ZnRe2O8 [No. 164]; NEVPT2; energy of Ni²⁺'s ³T2 band 0.88 eV; energy of Ni²⁺'s ³T1(F) band 1.50 eV; energy of Ni²⁺'s ³T1(P) band 3.17 eV
β-Zn2P2O7 [No. 12]; NEVPT2; energy of Ni²⁺'s ³T2 band 0.88 eV; energy of Ni²⁺'s ³T1(F) band 1.53 eV; energy of Ni²⁺'s ³T1(P) band 3.17 eV
brannerite-type MgV2O6 [No. 12]; NEVPT2; energy of Ni²⁺'s ³T2 band 0.94 eV; energy of Ni²⁺'s ³T1(F) band 1.63 eV; energy of Ni²⁺'s ³T1(P) band 3.27 eV
MgTa2O6 [No. 162]; NEVPT2; energy of Ni²⁺'s ³T2 band 0.67 eV; energy of Ni²⁺'s ³T1(F) band 1.15 eV; energy of Ni²⁺'s ³T1(P) band 2.89 eV